compound  symmetry  case  functional  remark  maximum zone-center phonon frequency (no LO-TO splitting) [1/cm]
B19 TiAu  Pmma  biaxially strained by -1% in the (100) plane  HSE  without LO-TO splitting  231
Zr4W  I4/m  on the lattice of Ti4W  GGA-PBEsol  without LO-TO splitting  244
TiCuAl2  P4/mmm  keeping the ScCuAl2 lattice  DFT-LDA  without LO-TO splitting  328
Cs2TeCl2Br4  I4/mmm  keeping the Rb2TeCl2Br4 lattice  HSE  without LO-TO splitting  264